Computed values

crystal, space group, case, method, remark, result
CoAl2, P-62m, -, r2SCAN meta-GGA, -, average volume per atom 12.7 Å³ per atom
Cs2KAlCl6, Fm-3m, -, RS-DDH, -, computed min. direct gap 7.879 eV
Cs2KRbAgAuP2, P1, -, GGA-PBEsol, doubtful, mean clamped-ion dielectric constant 7.170; isotropically averaged refractive index n(λ → ∞) 2.678
Zr3S2Se4, R3, P = 0.5 GPa, HSE06+D3, -, average volume per atom 24.5 Å³ per atom